Crystal, Space group, System, Method, Remark, CBM effective mass [m0]
WY6S12, R-3, -0.8% biaxial strain in the (0001) plane, hybrid DFT (HSE06), -, 0.79
BaSiO3, Pm-3m, on the lattice of SrSiO3, WC, -, 0.32
Zn5MgSe2Te4, P3m1, -, hybrid DFT (HSE06), -, 0.15
NbScSrBaO6, R3, -, DFT (r2SCAN), doubtful: two programs disagree under PBEsol, 0.71
K3BSb2, C2/c, on the lattice of K3BAs2, DFT (PBEsol), -, 0.81
post-perovskite MgGeO3, -, -1% biaxial strain in the (001) plane, DFT (r2SCAN), -, 0.32
Zn2PN3, Cmc21, +2.4% uniaxial strain along [100], GLLB-SC, -, 0.33
MoWSSe3, Pm, -0.8% uniaxial strain along [010], r²SCAN+D3(BJ), doubtful, 0.63